Within rev-vdW-DF2//r2SCAN+rVV10, the reaction F(g) → F(surface) on Ag(111) slab, initially bare, with F surface coverage of 3.5 atoms per square nanometre (lateral cell area of 0.86 nm²) (remark: r2SCAN+rVV10 missed its lab check) is found to have an avg. reaction energy, zero to current coverage of -3.71 eV. A surface Cu atom (bonded to 8 Cu, and to F of the adsorbate; 0.1 Å above the adsorbate-free surface's top heavy atom; one of 4 alike) beside reacted XeF2 (split into Xe (on Cu) and 2 × F (on Cu)) on bare Cu(100) (coverage 0.99 per nm²) was studied in RPBE ΔSCF on r2SCAN+rVV10 geometries (remark: its lab check passed, but had no case like this; other products may be lower), where its Cu 2p3/2 BE (vs. EF, one-point calibration to experiment) equals 932.18 eV and its Cu 2p3/2 relative binding energy (substrate line set to zero) equals -0.63 eV.